a 2-atom W nanocluster on a bare rutile TiO2(110) support (lowest-energy flat-lying configuration) was studied in r2SCAN+rVV10 (remark: depends on the slab's thickness), where its minimum W-W interatomic distance in the cluster equals 2.46 angstrom, its shortest interatomic distance to O in the surface equals 1.97 angstrom, its Bader charge transfer from the cluster to the support (positive when the cluster loses electrons) equals 1.50 e, its cluster net spin magnetic moment from Hirshfeld analysis equals 0.0 μB and its metal–support adhesion energy of the whole cluster, with the free cluster held in its adsorbed shape (positive if bound) equals 6.48 eV.
Within r2SCAN+rVV10, a 2-atom W cluster on the hydroxylated m-HfO2 (-111) surface, with terminal and bridging OH coverages of 2.3 and 2.3 nm⁻² (lowest-energy flat-lying configuration) is found to have a minimum W-W interatomic distance in the cluster of 2.29 angstrom, a shortest interatomic distance to O in the surface of 2.10 angstrom, a Bader charge transfer from the cluster to the support (positive when the cluster loses electrons) of 0.70 e, a cluster net spin magnetic moment from Hirshfeld analysis of 1.6 μB and a metal–support adhesion energy of the whole cluster, with the free cluster held in its adsorbed shape (positive if bound) of 3.88 eV.